B$_2$CaMnO$_6$ (R$\bar{3}$, No. 148), temp. 600 K
functional: r2SCAN+U
cubic forces at classical thermal displacements percent of harmonic: 19
four phonon percent of heat carrying phonons scattering: 9
tunnelling percent of conductivity: 8

GdO$_3$Sc (R$\bar{3}$, No. 148), temp. 600 K
functional: DFT-r2SCAN
lattice thermal conductivity: 3.4 W/(m K)
isotopically pure lattice thermal conductivity: 3.5 W/(m K)
lattice thermal conductivity in 100 nm grains: 2.5 W/(m K)
lattice thermal diffusivity: 1.2 mm²/s
isochoric heat capacity: 2.92 MJ/(m³ K)
heat capacity weighted anharmonic linewidth percent of frequency: 4.6

Ca$_2$LaNbO$_6$ (Pc, No. 7)
functional: DFT-r2SCAN
rms displacement along one axis at 298 K (Ca): 0.087 Å
rms displacement along one axis at 298 K (La): 0.083 Å
rms displacement along one axis at 298 K (Nb): 0.064 Å
rms displacement along one axis at 298 K (O): 0.096 Å

C$_7$H$_5$KOS (C2/c, No. 15)
functional: r2SCAN+rVV10
vibrational free energy (50 K): 185 meV/atom
vibrational free energy (100 K): 183 meV/atom
vibrational free energy (200 K): 176 meV/atom
vibrational free energy (298 K): 164 meV/atom
vibrational free energy (600 K): 106 meV/atom
vibrational free energy (1000 K): -9 meV/atom